Calculated properties

Q: What does r2SCAN on r2SCAN+rVV10 geometries give for an Al atom (in C4H10AlO; bonded to O and C, and to 2 O of the surface) of the adsorbed product of the step AlMe2(OiPr) → AlMe(OiPr)* + Me* on unfunctionalized (10-10) face of ZnO in the wurtzite structure (coverage = 0.75/nm2) (remark: the product may have lower forms)?
A: The initial-state Bader charge of Al (no core hole) is 2.41 e, the Bader charge on core-ionised Al, counting the hole's positive charge is 2.69 e and the number of electrons gained by the adsorbate on core-hole formation from Bader analysis, which overestimates the charge transfer is 0.32.

Task: estimate the harmonic transition-state theory on rev-vdW-DF2 result for the reaction AlClI* → AlI* + Cl* on Al-terminated NiAl(100) (remark: this method missed its lab check on barriers).
Answer: log10(k$_f$/s⁻¹) at 200 °C 9.9, log10(k$_f$/s⁻¹) at 300 °C 10.3, log10(k$_f$/s⁻¹) at 400 °C 10.6 and log10 of the reverse rate coefficient in s⁻¹ per surface site at 300 °C, for unit coverages of the reacting species 6.5

Task: estimate the r2SCAN+rVV10 result for the etch step (*Ge)(*Si)(*SiH)Ge(OH) + H2O(g) → (*Si)(*SiH)Ge(OH)2 + *GeH (H2O breaking the Ge-Ge back bond) on Si$_{0.5}$Ge$_{0.5}$(100)-(2×1):H (one H per dimer atom) (at the reacting Ge, whose initial neighbours O, Si, Si and Ge sit at 1.81, 2.40, 2.47 and 2.45 Å, with cleavage of the 2.45 Å bond, lateral cell area 1.22 nm²) (remark: one random arrangement of the alloy).
Answer: change in the slab's outward dipole per simulation cell on going from the unreacted surface to the saddle point 0.18 e Å, Hirshfeld charge at the saddle point on the O atom taking part in the reaction -0.20 e, Hirshfeld charge at the saddle point on the H atom taking part in the reaction 0.03 e and shift in the cell's outward dipole moment in the adsorbed-product state, referenced to the surface before the step 0.03 e Å

Task: estimate the ωB97M-V/SMD//B3LYP-D4 result for the third transition state (TS3) on the pathway in which HF$_2$⁻ attacks TaO(OH)$_2$-OTaO(OH)$_2$ (a cluster representing Ta$_2$O$_5$) in water and cleaves its Ta–O bond (3 further explicit waters, etchant at 1 mol/L, a path on which the metal first binds the new group; at this point: Ta-F forms).
Answer: Ta-O WBO (bond to leaving group) 0.75, intrinsic atomic orbital partial charge on the central tantalum atom 1.97 e, charge of the departing O atom in the intrinsic atomic orbital basis -0.81 e and Wiberg index for the partially formed Ta-F bond 0.04